| Crystal | Case | Theory | Remark | kB T² d ln k/dT for the reaction from the adsorbed state at 250 °C [eV] | log₁₀ of the Arrhenius prefactor for the surface reaction starting from the adsorbed state, in s⁻¹, at 250 °C | lg(k/s⁻¹) for the reaction starting from the adsorbed state, 250 °C | log kb (base 10, backward reaction, s⁻¹) at 250 °C | EA (Arrhenius) for volatile product desorption at 250 °C [eV] | log10 of the pre-exponential of the product desorption step in s⁻¹ at 250 °C |
|---|---|---|---|---|---|---|---|---|---|
| a-SiO₂ with a surface OH coverage of 4.1 per nm² | reaction Ru(chd)(CO)3 → Ru(chd)(CO)2* + CO (Ru(chd)(CO)3 = tricarbonyl(1,3-cyclohexadiene)ruthenium) at a full inhibitor layer of acetic acid (bound by AcOH + OH* → C2H3O2* + H2O; 3.4 per nm²), supercell area 1.45 nm², p_gas = 10 Pa | transition-state theory on r2SCAN+rVV10 | not checked against measurements; one patch of a glass that a learned potential made; the slab has a lower form; with estimated vibrations | 1.71 | 13.9 | -2.6 | 10.1 | 0.25 | 13.5 |